Formula & Symmetry & Case & Theory & Remark & Result \\
\hline
Al$_{2}$NiTa & I$\bar{4}$m2 & (100) slab, film 5.6 angstroms in thickness & LDA & - & near-Fermi-level density of states (DOS, window half-width ≈ 0.2 eV) 0.708 states/eV per atom \\
CoCuAl2 & P4/mmm & (110) surface, 4.0 Å film & LDA & - & near-Fermi-level density of states (DOS, window half-width ≈ 0.2 eV) 0.818 states/eV per atom; DOS spin polarization near E$_{F}$ -13.52 %; largest local magnetic moment (spin contribution) 0.302 Bohr magnetons \\
Mn & Fm$\bar{3}$m & - & PBE & doubtful & near-Fermi-level density of states (DOS, window half-width ≈ 0.2 eV) 1.502 states/eV per atom; average Fermi velocity 3.967 10⁵ m/s \\
WMo2CrN4 & P-3m1 & - & r2SCAN & - & near-Fermi-level density of states (DOS, window half-width ≈ 0.2 eV) 0.430 states/eV per atom \\
HfPtSe2Te2 & Pm & sheet, 1 layer & LDA & doubtful & near-Fermi-level density of states (DOS, window half-width ≈ 0.2 eV) 0.245 states/eV per atom \\
TiRuO4 & Cmmm & (010) surface, 13.3 Å film & r2SCAN & - & near-Fermi-level density of states (DOS, window half-width ≈ 0.2 eV) 0.315 states/eV per atom; DOS spin polarization near E$_{F}$ -89.76 %; largest local magnetic moment (spin contribution) 1.132 Bohr magnetons \\
NbRu$_{2}$Ti & Fm$\bar{3}$m & - & LDA & doubtful & near-Fermi-level density of states (DOS, window half-width ≈ 0.2 eV) 0.863 states/eV per atom \\
CoFe & Cmmm & (100) surface, 8.3 Å film & WC & - & near-Fermi-level density of states (DOS, window half-width ≈ 0.2 eV) 1.044 states/eV per atom; DOS spin polarization near E$_{F}$ -72.36 %; largest local magnetic moment (spin contribution) 2.784 Bohr magnetons \\
NbSSe & Pm & atomically thin sheet, 1 layer thick & r2SCAN & - & near-Fermi-level density of states (DOS, window half-width ≈ 0.2 eV) 0.702 states/eV per atom \\
Ge$_{3}$Pb$_{2}$Sn & I$\bar{4}$m2 & (100) slab, film 9.0 angstroms in thickness & PBE & doubtful & near-Fermi-level density of states (DOS, window half-width ≈ 0.2 eV) 0.175 states/eV per atom \\
Sn2GeSi & Cm & (010) surface, 5.5 Å film & revPBE & doubtful & near-Fermi-level density of states (DOS, window half-width ≈ 0.2 eV) 0.534 states/eV per atom \\
ε-NTa & P$\bar{6}$2m & (10$\bar{1}$1) slab, film 4.9 angstroms in thickness & PBEsol & - & near-Fermi-level density of states (DOS, window half-width ≈ 0.2 eV) 0.319 states/eV per atom \\